Formula & Symmetry & Case & Functional & Remark & Result \\
\hline
MnFe2Ni9 & P4/mmm & -1% biaxial strain in the (001) plane & GGA-PBEsol & - & net magnetization 1.18 Bohr magnetons per atom \\
LiMgAs & Pnma & - & GGA-PBEsol & - & bulk modulus B0 47 GPa \\
Y₃Si₆N₁₁ & P4bm & at 4.5 GPa & GFN1-xTB (tight binding) & - & volume 12.1 Å³ per atom \\
CsKFe4As4 & Cmmm & -2.25% uniaxial strain along [100] & RPBE & - & net magnetization 0.35 Bohr magnetons per atom \\
alpha-Bi₂SeO₅ & - & (001) plane strained biaxially by +1.6% & PBE0 & doubtful: the step to a band edge, which was taken from another method's bands, may not hold here & theoretical minimum direct band gap 4.851 eV \\
LaBiAl2O6 & I-42m & +1.5% uniaxial strain along [100] & GGA-PBEsol & - & strain energy Es 2.047 meV/atom; uniaxial tensile stress (negative in compression) 4.280 GPa \\
CdHgTe₂ & Cm & Cm ordering, 39% unlike pairs & MACE-MPA-0 (machine-learned potential) & - & volume 36.9 Å³ per atom \\
Bi₂RuFeO₆ & C2/m & - & LAK & - & electronic density of states near the Fermi level (within about 0.2 eV) 0.268 states/eV per atom; spin polarization near the Fermi level -98.36 %; largest atomic spin magnetic moment 4.076 μ_B \\
CoCu & P3m1 & at the lattice parameters of CoAl & GGA-PBEsol & - & theoretical bandgap energy 0.00 eV \\
CdZnSeTe & Pmm2 & (001) plane strained biaxially by +1% & DFT-LDA & - & min. optical phonon freq. at Γ (imag. as negative) 47.53 cm⁻¹ \\
GaB₅N₄P₂ & Amm2 & at 4.5 GPa & PBE+D3(BJ) & - & theoretical bandgap energy 0.58 eV \\
Co3Pt2Ni3 & P-4m2 & +1.6% biaxial strain in the (001) plane & GGA-PBE & - & electronic density of states near the Fermi level (within about 0.2 eV) 1.177 states/eV per atom; spin polarization near the Fermi level -66.40 %; largest atomic spin magnetic moment 1.752 μ_B \\
Mg₂ZrTiO₆ & I4/m & - & GGA-PBE & - & ΔHf -2.75 eV/atom \\
Ta₂PtNiSi₂ & P2₁/m & - & MACE-MPA-0 (machine-learned potential) & without LO-TO splitting & highest optical phonon frequency at Γ 395 cm⁻¹ \\
WSeTe & - & 2D form & Stillinger-Weber (force field) & - & min. optical phonon freq. at Γ (imag. as negative) 130.8 cm⁻¹ \\
InBNSb & P3m1 & (0001) plane strained biaxially by +1.2% & r2SCAN meta-GGA & without LO-TO splitting & highest optical phonon frequency at Γ 838 cm⁻¹ \\